- LaRh4Bi12 [Im-3, no. 204]: r2SCAN+rVV10 formation enthalpy -0.29 eV atom⁻¹
- Sc5GeTe4 [I4/m, no. 87]: r2SCAN+rVV10 formation enthalpy -1.29 eV atom⁻¹
- Magnéli phase Ti9O17: r2SCAN+U formation enthalpy -3.27 eV atom⁻¹
- CuAuGa2O4 [P-6m2, no. 187]: DFT-r2SCAN formation enthalpy -1.42 eV atom⁻¹
- NdCoAl4 [Pmma, no. 51]: DFT-r2SCAN formation enthalpy -0.51 eV atom⁻¹
- Mn2OsGe5 [P-4n2, no. 118]: DFT-r2SCAN formation enthalpy 0.03 eV atom⁻¹
- W3GaAl3Ge2 [C2, no. 5]: DFT-r2SCAN formation enthalpy -0.07 eV atom⁻¹
- NaLaSn [P63/mmc]: r2SCANh formation enthalpy -0.71 eV atom⁻¹
- K4CdO3 [Cc, no. 9]: r2SCAN+rVV10 formation enthalpy -1.26 eV atom⁻¹
- CF-type CaAl2O4: DFT-r2SCAN formation enthalpy -3.31 eV atom⁻¹; vs experiment: CaAl2O4 (P21/c): formation enthalpy = -3.47 eV/atom (298 K)
- CuAuS [Cmcm]: DFT-r2SCAN formation enthalpy -0.15 eV atom⁻¹
- La3Al4 [Immm]: DFT-r2SCAN formation enthalpy -0.45 eV atom⁻¹
- Ba7CdTa32O88 [P312, no. 149]: DFT-r2SCAN formation enthalpy -3.15 eV atom⁻¹
- Zr2Ir3Si4 [Cmce, no. 64]: DFT-r2SCAN formation enthalpy -0.99 eV atom⁻¹
- Na2C2O4 [P2_1/c, no. 14]: r2SCAN+rVV10 formation enthalpy -1.68 eV atom⁻¹; vs experiment: formation enthalpy = -1318 kJ/mol (298 K)
- CuV5O12 [C2, no. 5]: r2SCAN+U formation enthalpy -2.21 eV atom⁻¹